DFT results

SnTi<sub>2</sub>Hf<sub>2</sub>S<sub>10</sub> (space group C2/m, no. 12) / r²SCAN+D3(BJ) (remark: doubtful) / electron effective mass: 0.75 electron masses
Pb<sub>2</sub>SrTe<sub>3</sub> (space group P-3m1, no. 164) / vdW-DF2 / electron effective mass: 0.19 electron masses